DFT results

crystal	space group	functional	formation energy [eV/atom]	measured
Ba2InSbSe5	No. 36	r2SCANh	-1.43	-
Li4Mn3Cl10	No. 8	r2SCAN+U+rVV10	-1.84	-
MnFeB3	No. 63	r2SCAN	-0.29	-
CaYIO6	P-31c	r2SCAN	-2.10	-
Co16Ru47Cu	Cm	r2SCAN	0.14	-
NaNdO2	R-3m	r2SCAN	-2.82	-
Fe6Ga2Al	P-3m1	r2SCAN	-0.07	-
Ni8Si	No. 139	r2SCAN	-0.17	-
TiPt8	I4/mmm	r2SCAN+rVV10	-0.49	-
MgCuGa	No. 38	r2SCAN	-0.18	-
Co2GaGe2	P-3m1	revTPSS	-0.27	-
Y4BiSe2	No. 63	r2SCAN	-1.46	-
MgH2	No. 61	r2SCAN+rVV10	-0.23	MgH2 (rutile, P42/mnm): formation enthalpy = -75.3 kJ/mol, or -0.26 eV/atom
CuMg2InS4	No. 121	r2SCAN+rVV10	-1.12	-
Ac2SnI2	R-3m	r2SCAN	-1.44	-
Sc4AsTe3	No. 65	r2SCAN	-1.40	-